{"formula": "B19 MoIr", "sg": "Pmma", "case": "(100) surface, 11.1 Å film", "xc": "r2SCAN meta-GGA", "N(E) within ~0.2 eV of EF [states/eV per atom]": 0.823}
{"formula": "LiNiP (lithium nickel phosphide)", "sg": "P4/nmm", "xc": "DFT (PBE)", "formation energy [eV/atom]": -0.62}
{"formula": "SrZrPd2Sb2 (strontium zirconium palladium antimonide)", "sg": "R3m", "case": "neutral Zr_Sb (3-fold site), 24-atom supercell", "xc": "DFT (PBEsol)", "average outward relaxation of the first-neighbor shell around the defect [Å]": -0.156, "max. displacement of host atoms [Å]": 0.408}
{"formula": "Hg5S2Se2Te", "sg": "Imm2", "case": "(100) surface, 4.3 Å film", "xc": "DFT (PBE)", "ionisation energy [eV]": 5.11}
{"formula": "NaLi6Sc", "sg": "R-3m", "xc": "DFT (PBEsol)", "N(E) within ~0.4 eV of EF [states/eV per atom]": 0.830}
{"formula": "HfVO4 (hafnium vanadium oxide)", "sg": "Cmmm", "case": "(010) face, slab thickness = 6.6 Å", "xc": "DFT (PBEsol)", "N(E) within ~0.2 eV of EF [states/eV per atom]": 0.302, "spin polarization near the Fermi level [%]": 100, "max. atomic spin moment ms [μB]": 1.054}
{"formula": "CsLiCl2", "sg": "P4/nmm", "xc": "r2SCAN meta-GGA", "bulk elastic modulus [GPa]": 21}
{"formula": "NiCuAl2 intermetallic", "sg": "P4/mmm", "xc": "DFT (PBEsol)", "N(E) within ~0.4 eV of EF [states/eV per atom]": 0.238, "VRH shear modulus G [GPa]": 69.63, "VRH Young's modulus [GPa]": 181.2, "c11 [GPa]": 196.1, "c12 [GPa]": 129.9, "c13 [GPa]": 131.0}
{"formula": "ordered Mg0.5Zn0.5Se", "sg": "R-3m", "xc": "DFT-LDA", "calculated width of the largest electronic gap close to EF [eV]": 0.371, "calculated gap between the highest occupied and lowest unoccupied levels [eV]": 0.371}
{"formula": "ordered Sc0.8Al0.2N", "sg": "C2/m", "case": "(100) face, slab thickness = 9.0 Å", "xc": "PET-OMat-S (machine-learned potential)", "surface energy [J/m2]": 3.04}
{"formula": "WRe intermetallic", "case": "(010) film, approx. thickness: 9 Å, orientation: {110} (parent cubic basis)", "xc": "DFT (PBEsol)", "work function Φ [eV]": 5.23}
{"formula": "Al6SbP2As3", "sg": "P31m", "xc": "PBE+D3(BJ)", "remark": "doubtful: it includes the strain energy of another functional's geometry", "formation energy [eV/atom]": -0.40}
{"formula": "Ga4AlPAs4", "sg": "P1", "case": "neutral As vacancy (site 3 of 4), 30-atom cell", "xc": "PW91", "remark": "doubtful", "M_tot per cell [μB]": 0.000, "max. atomic spin moment ms [μB]": 0.000}
{"formula": "BiSbSeTe2", "case": "Mg_Bi in a sheet, 1 in every 4 substituted", "xc": "DFT (PBE)", "remark": "doubtful", "work function Φ [eV]": 5.18}
{"formula": "InAs (indium arsenide)", "sg": "Imm2", "case": "biaxially strained by +2.25% in the (110) plane", "xc": "DFT (PBE)", "cell parameter a [Å]": 4.316, "length of lattice vector b [Å]": 4.463, "cell length c [Å]": 6.312}
{"formula": "Y4Hf2TiSnO14", "sg": "C2/m", "xc": "DFT (PBEsol)", "formation energy [eV/atom]": -3.32}
{"formula": "CoAg intermetallic", "sg": "P-6m2", "xc": "DFT (PBE)", "cell parameter a [Å]": 2.714, "cell length c [Å]": 4.583, "theoretical density [g/cm³]": 9.475, "average nearest-neighbor distance ⟨dNN⟩ [Å]": 2.714, "separation of the closest pair of atoms [Å]": 2.714}
{"formula": "rock-salt YN", "sg": "Fm-3m", "case": "(001) surface, 14.7 Å film", "xc": "DFT (PBEsol)", "electron affinity χ [eV]": 3.17}
{"formula": "TaNbAsP", "sg": "Imm2", "case": "(010) face, slab thickness = 3.4 Å", "xc": "DFT (PBEsol)", "remark": "doubtful: the gap is so narrow that the bands may be crossed or inverted", "calculated band gap [eV]": 0.13}
{"formula": "CrFe2Al", "sg": "Fm-3m", "case": "(110) surface, 7.9 Å film", "xc": "DFT (PBE)", "remark": "doubtful", "net magnetic moment μ [Bohr magnetons per atom]": 0.20}
{"formula": "ordered GeS0.5Te0.5", "sg": "Cm", "xc": "HSE06 hybrid DFT", "calculated smallest valence-to-conduction band gap at the same k-point [eV]": 0.738}
{"formula": "1T-VS2", "case": "sheet, 4L", "xc": "DFT-LDA", "work function Φ [eV]": 5.74}
{"formula": "MnFeCo2", "sg": "P4mm", "case": "(110) surface, 6.9 Å film", "xc": "DFT (PBEsol)", "remark": "doubtful", "surface energy [J/m2]": 3.07}
{"formula": "CrNbSe4 (chromium niobium selenide)", "sg": "Pmn21", "xc": "HSE06 hybrid DFT", "max. atomic spin moment ms [μB]": 3.067}